DFT results

YF3 in Pnma, Pd migration by the interstitial mechanism, orthorhombic, charge +2, unpaired electrons: 2 by HSE (remark: If the spin changes on the way, to 0 unpaired electrons, the barrier in HSE06 could be as low as 1.63 eV) → migration energy barrier along the [0 1 0] direction 1.75 eV